DFT results

crystal; symmetry; system; method; remark; result
Mg2Rh3In; P4/mmm; Al substituting for In, 1 in 4; GGA-PBEsol; -; near-Fermi-level density of states (DOS, window half-width ≈ 0.4 eV) 0.489 states/eV per atom
Zr2Pd3Te10; P-1; neutral Te vacancy (site 1 of 5), 30-atom cell, from the pure elements; r2SCAN-L; doubtful: it includes the strain energy of another functional's geometry; energy of formation 1.05 eV
Pb2HgS2I2 (010); No. 12; 4.4 Å film; GGA-PBEsol; -; calculated electronic band gap 2.18 eV
La-Ni-Ga compound LaNi2Ga; No. 166; -; SevenNet-l3i5 (machine-learned potential); -; frequency of the lowest Γ-point optical mode (negative values denote imaginary frequencies) 74.33 cm^-1
Sn4Ge4SeSTe6; No. 6; -; GGA-PBEsol; -; E_form -0.22 eV/atom
Mo4Se3Te5; No. 6; substitutional S on the Se site (S(Se)) (site 1 of 3), 1 in 6; r2SCAN+rVV10; -; "calculated maximum bandgap in the neighbourhood of the Fermi energy 0.578 eV; calculated ε(lowest unoccupied) − ε(highest occupied) 0.578 eV"
vanadium sulfide V5S4; No. 87; -; MS1; -; calculated electronic band gap 0.00 eV
V-Ir compound V9Ir; No. 12; -; r2SCAN+rVV10; -; near-Fermi-level density of states (DOS, window half-width ≈ 0.2 eV) 1.126 states/eV per atom
indium gallium aluminum arsenide In2GaAlAs4; No. 115; neutral missing In atom (v(In)), 32-atom cell, from the pure elements; WC; doubtful: it includes the strain energy of another functional's geometry; energy of formation 3.32 eV
Ca-Pt-Zn-Al compound CaPtZnAl2; No. 107; -; optPBE-vdW; -; near-Fermi-level density of states (DOS, window half-width ≈ 0.4 eV) 0.488 states/eV per atom
ramsdellite-type titania; -; substitutional W on the Ti site (W(Ti)), 1 in 8; r²SCAN; doubtful: differences from other cells or methods may come from unequal k-meshes, smearings or other settings; maximum spin magnetic moment on a single atom 0.566 Bohr magnetons
Ge7Sb; No. 160; -; GGA-PBEsol; doubtful: the cell and its end members may not have kept one structure; ΔE_mix vs. R-3m Sb and R-3m Ge 40.17 meV per atom
Hg3ZnSTe3; R3m; In substituting for Zn, 1 in 4; r²SCAN; -; calculated ε(lowest unoccupied) − ε(highest occupied) 0.000 eV
manganese cobalt germanide Mn6CoGe; No. 12; -; r²SCAN; doubtful; total magnetic moment per atom 1.68 μ_B/atom
strontium calcium tin telluride Sr2CaSnTe4; No. 10; neutral missing Sr atom (v(Sr)) (site 2 of 2), 32-atom cell, from the pure elements; r²SCAN; -; energy of formation 5.78 eV
Na2UO4 (sodium monouranate); No. 55; substitutional N on the O site (N(O)) (5-fold site), 12.5% N; AM05+U; -; maximum spin magnetic moment on a single atom 0.528 Bohr magnetons